revPBE gives orthorhombic MnAl6 a D(E) averaged from about 0.4 eV below to about 0.4 eV above E_F of 0.329 states/eV per atom.
r²SCAN gives La2In in P63/mmc a calculated band gap of 0.0 eV.